[r²SCAN] AlRhF6 (R-3) (remark: without LO-TO splitting): top zone-centre optical mode = 658 1/cm
[HSE06] PdAu2In (Fm-3m): volume = 17.6 Å³ per atom